{"formula": "bare Cu(111) vs. a-SiO2 (4.1 OH/nm²)", "case": "initial uptake of (cyclopentadienyl)tris(dimethylamido)hafnium after the inhibitor acetylacetone (enol) (100 Pa; a full layer wherever it stays), precursor pressure of 10 Pa", "xc": "transition-state theory on optB88-vdW//r2SCAN+rVV10 (no better than guessing on published processes)", "remark": "r2SCAN+rVV10 missed its lab check on sticking probabilities; first steps on ideal surfaces, not a film's selectivity; one patch of a glass that a learned potential made; the slab has a lower form; this approach missed its lab check on selectivity; uptake on Cu(111) is rough", "log10 of the uptake rate ratio of Cu(111) to SiO2 at 150 °C": -0.1, "log10 of the uptake rate ratio of Cu(111) to SiO2 at 250 °C": -0.8, "log10 of the uptake rate ratio of Cu(111) to SiO2 at 350 °C": -1.6}
{"formula": "rearranged form of amorphous Al2O3 with F, after replacing 2.7 O per nm² by 2 F each", "case": "reaction O(surface) + F2(g) → 2 F(surface) + 1/2 O2(g), 1.11 nm² cell", "xc": "HSE06//r2SCAN+rVV10", "remark": "not checked against measurements; one patch of a glass that a learned potential made", "average reaction energy from zero to this coverage [eV]": -4.67}
{"formula": "gas-phase silylation Ni(CH2CHCH2)Cp + SiH4 → Ni(CH2CHCH2)(SiH3) + CpH", "xc": "ωB97M-V//ωB97X-D3(BJ)", "remark": "not checked against measurements; the saddle lies below the separated products; part of the path wasn't followed, so the barrier may be higher", "H(TS) − H(separated reactants) at 298 K on the singlet (S = 0) surface [kJ mol⁻¹]": 117.7}
{"formula": "gas-phase reaction Ta(OMe)5 + SiH4 → TaH(OMe)4 + SiH3(OMe)", "xc": "PBE0-D3(BJ)", "remark": "not checked against measurements; the saddle lies below the separated products", "Δ‡H (one step, 298 K, from separated reactants) [kJ mol⁻¹]": 23.0, "entropy of the transition state relative to the separated reactants at 298 K and 1 bar, single step [J/(mol K)]": -165}
{"formula": "amorphous gallium-zinc oxide (1:5 Ga:Zn)", "case": "Zn atom (bonded to 4 O; to 3 O without the defect; 2.71 Å from the defect) at an O vacancy holding one H (charge -1; as H on metal; the missing O was bonded to 1 Ga and 2 Zn; nearest metals Zn at 1.8 Å, Zn at 2.1 Å, Zn at 2.7 Å, Zn at 2.7 Å and Ga at 2.9 Å)", "xc": "r2SCAN meta-GGA", "remark": "such values missed their lab check; a learned potential made the glass; metals trap two of the electrons, and in HSE06 such forms are almost never as stable as charge +1", "C_Q(⁶⁷Zn) [MHz]": 29.7, "asymmetry parameter η of the electric field gradient tensor": 0.65}
{"formula": "the gas-phase dissociative ionization e⁻ + GaH3(AsH3) → GaH2(AsH3) + H⁺ + 2 e⁻", "xc": "CCSD(T)//ωB97X-D3(BJ)", "remark": "not checked against measurements", "thermodynamic threshold energy at 0 K [eV]": 17.06}
{"formula": "the gas-phase reaction Ru(Me-amd)2(CO)2 + NH3 → Ru(NH2)(Me-amd)(CO)2 + HMe-amd", "case": "Me-amd: N,N'-dimethylacetamidinato", "xc": "transition-state theory on ωB97M-V//PBE0-D3(BJ)", "remark": "not checked against measurements; the saddle lies below the separated products; the reactants first form a complex; the barrier from the reactants' complex may be much higher", "log10 of the pseudo-first-order rate constant in s⁻¹ at 100 Pa of co-reactant and 200 °C": -4.3, "log10 of the pseudo-first-order rate constant in s⁻¹ at 100 Pa of co-reactant and 300 °C": -1.8, "log10 of the pseudo-first-order rate constant in s⁻¹ at 100 Pa of co-reactant and 400 °C": -0.1}
{"formula": "splitting of the adsorbed acetylacetonate complex RuO(acac) into surface-bound Ru(acac) and O species on Ru(0001)", "case": "acac: acetylacetonate", "xc": "r2SCAN+rVV10//rev-vdW-DF2", "remark": "the same calculation in rev-vdW-DF2 missed its lab check", "energy barrier for the surface reaction from the adsorbed initial state [eV]": 0.63}